Task: estimate the r2SCAN+SOC result for gallium bismide (GaBi) (P6_3/mmc) (remark: doubtful: it relaxed to a cell whose proportions differ from the given one's by over 8%).
Answer: density of states within about 0.2 eV of the Fermi energy 0.380 states/eV per atom and energy relative to the CsCl-type phase -120.3 meV per atom